clean aluminum (111) surface, ordered monolayer of the phosphonic acid C8H19O3P (R-PO(OH)2 → RPO3H* + ½ H2, R = octyl), coverage 4.15 molecules nm⁻², 2 per surface cell by r2SCAN+rVV10 on rev-vdW-DF2 geometries (remark: not checked against measurements) -> work function of the bare surface 4.15 eV